Calculated properties

## LaNb2Ge2 (I4/mmm), (001) surface
r²SCAN results
remark: on (001), next to Ge, La and Nb
energy of N2's fragments side by side in r2SCAN: -1.84 eV

## Zr3SiO8 (I-42m), interstitial F
r²SCAN results
binding energy of one added F atom: -0.70 eV
volume that one added F atom takes up: 8.9 Å³
change of the cell's net moment with one F atom added: 1 μB

## AuSi$_{31}$ (Cm)
r2SCANh results
volume: 20 Å³/atom

## CdTl$_2$GeTe$_4$(110) (I$\bar{4}$2m)
r2SCAN+rVV10 results
remark: about 1.0 eV more on a face of like energy
semilocal electron affinity: 3.84 eV
semilocal ionisation energy: 4.30 eV